Task: estimate the PET-MAD-S 1.6 (machine-learned potential) result for Se substituting for S in HfSnS2Te2 [P-3m1] (1 in 8) (remark: doubtful: it includes the strain energy of another functional's geometry).
Answer: substitution energy 0.10 eV

Q: What does PET-OMat-S (machine-learned potential) give for substitutional Zn on the Cd site (Zn(Cd)) (3-fold site) in Cd4KP3 [R-3m] (1 of 16 replaced)?
A: The substitution energy is -0.25 eV.

Q: What does PET-OMat-S (machine-learned potential) give for Na substituting for W in WRh3 [P63/mmc] (1 in 6)?
A: The substitution energy is 2.12 eV.

Q: What does PBEsol+D3(BJ) give for substitutional Te on the As site (Te(As)) (site 3 of 4) in As4Ga6PSb [Pmm2] (1 of 8 replaced) (remark: doubtful: it includes the strain energy of another functional's geometry)?
A: The substitution energy is 0.96 eV.